Computed values

At the LAK on r²SCAN geometries level, a Zn atom (bonded to 4 O at 1.89 to 2.12 Å) in non-crystalline InGaZnO4 (no defects, quench #2) (remark: such values missed their lab check; a learned potential made the glass) shows a C_Q (e²qQ/h) of ⁶⁷Zn of 40.8 MHz.